{"formula": "monoclinic BiW2Se3SBr2Cl", "sg": "C2", "xc": "HSEsol", "volume [Å3/atom]": 26.2}
{"formula": "cubic francium oxide (Fr2O)", "sg": "Fd-3m", "xc": "HSE06", "computed energy band gap [eV]": 1.74}
{"formula": "W3Mo3Te8", "sg": "R3", "case": "(11-23) surface", "xc": "r²SCAN+rVV10", "E_surf [J/m2]": 0.57}
{"formula": "Mn5GeSi2", "sg": "Cmcm", "case": "(111) surface", "xc": "r2SCAN", "E_surf [J/m2]": 1.72}
{"formula": "Ag3ScSb2S6", "sg": "R-3", "case": "(10-11) surface", "xc": "r2SCAN", "E_surf [J/m2]": 0.34}
{"formula": "rhombohedral MgAl4ON4", "sg": "R3m", "xc": "HSE06+D3", "volume [Å3/atom]": 10.1}
{"formula": "tetragonal Ti-Mo-Au compound TiMo2Au (112) surface", "sg": "P42/mmc", "xc": "r2SCAN", "work function Φ [eV]": 4.25}
{"formula": "orthorhombic calcium praseodymium germanide (CaPrGe3)", "sg": "Cmcm", "case": "(131) face", "xc": "r2SCAN", "E_surf [J/m2]": 0.63}
{"formula": "tetragonal Y-Pd-Bi compound YPd5Bi2", "sg": "I4/mmm", "xc": "r2SCAN", "volume [Å3/atom]": 21.5}
{"formula": "trigonal gallium titanium nitride (Ga2Ti4N3)", "sg": "P-3m1", "case": "(01-15) face", "xc": "r2SCAN", "work function Φ [eV]": 3.58}
{"formula": "TlSe2", "sg": "I4/mcm", "xc": "r²SCAN+rVV10", "E_f [eV atom⁻¹]": -0.21}
{"formula": "orthorhombic Cu3Ge", "case": "isolated Bi impurity", "xc": "r2SCAN", "Ge-site substitutional solution enthalpy of Bi [eV]": 1.47, "E_sol(Bi_Ge) at the solubility limit [eV]": 1.47, "relaxation volume of Bi on the Ge site [Å3]": 13.4, "solute–vacancy binding energy of Bi substituting for Ge [eV]": 0.37}
{"formula": "trigonal zinc iron gallium nitride (ZnFe3Ga28N32)", "sg": "P3m1", "xc": "PBEsol", "remark": "the magnetic order is undecided", "magnetization M [μB per atom]": 0.07}
{"formula": "monoclinic Ag15Mg8InGe8Se32 (111) surface", "sg": "P2", "xc": "r2SCAN", "remark": "may be polar", "E_surf [J/m2]": 0.40}
{"formula": "rhombohedral vanadium tungsten oxide (V2W3O14)", "sg": "R-3m", "xc": "DD-r²SCANH with spin-orbit coupling", "computed energy band gap [eV]": 2.57}
{"formula": "Nd3Y3Mg23", "sg": "R3m", "xc": "r2SCAN", "modulus of rigidity [GPa]": 22, "modulus of elasticity in tension [GPa]": 55}